First-principles data

Q: What does HSE06 give for TiZr$_{3}$O$_{8}$ (P$\bar{4}$m2) (with the lattice vectors of HfZr$_{3}$O$_{8}$)?
A: The calculated direct band gap is 3.809 eV.